DFT results

Formula	Space group	Theory	Remark	Result
Cs2CeSm2S6	C2/m, no. 12	HSE06	4f levels left out	calculated least direct gap 2.53 eV
Ba3HfNb4O15	P4bm, no. 100	HSE06	-	calculated least direct gap 3.68 eV; calculated band gap with spin-orbit coupling 3.65 eV; calculated least direct gap with spin-orbit coupling 3.65 eV
Na3Cd2TcO6	C2/m, no. 12	HSE06	-	calculated least direct gap 1.71 eV
NaAlTeS	Cc, no. 9	HSE06	-	calculated least direct gap 3.76 eV; calculated band gap with spin-orbit coupling 3.57 eV; calculated least direct gap with spin-orbit coupling 3.66 eV
C10H13NO3	P-1, no. 2	HSE06	-	calculated least direct gap 3.40 eV; calculated band gap with spin-orbit coupling 3.40 eV
Ba2ZnFe2F14	Pc, no. 7	HSE06	-	calculated least direct gap 1.85 eV
YBi2O4I	P4/mmm, no. 123	HSE06	-	calculated least direct gap 2.68 eV; calculated band gap with spin-orbit coupling 1.74 eV; calculated least direct gap with spin-orbit coupling 1.97 eV
C12H15ClN2O2S	P-1, no. 2	r2SCAN+rVV10	-	calculated least direct gap 3.92 eV
novgorodovaite (Ca2(C2O4)Cl2·2H2O)	-	GW (G0W0 from r2SCAN)	-	calculated least direct gap 7.38 eV; quasiparticle weight at valence top 0.81; quasiparticle weight at conduction bottom 0.82
Rb2CdThSe4	P2/m, no. 10	HSE06	-	calculated least direct gap 2.58 eV; calculated band gap with spin-orbit coupling 2.33 eV; calculated least direct gap with spin-orbit coupling 2.57 eV
K2ZnP4O12	Cc, no. 9	HSE06	-	calculated least direct gap 7.06 eV; calculated band gap with spin-orbit coupling 7.05 eV
In2NpBr4F2	C2/m, no. 12	HSE06	-	calculated least direct gap 2.36 eV
BaHoFe2O5	Pmma, no. 51	HSE06	4f levels left out	calculated least direct gap 2.01 eV
RbBiF6	R-3	r2SCAN	-	calculated least direct gap 3.95 eV; calculated band gap with spin-orbit coupling 3.91 eV
Cs3BiPu2Te6	C2/m	HSE06	-	calculated least direct gap 2.26 eV
Ba2GaGeN	P21/m, no. 11	HSE06	-	calculated least direct gap 0.80 eV; calculated band gap with spin-orbit coupling 0.38 eV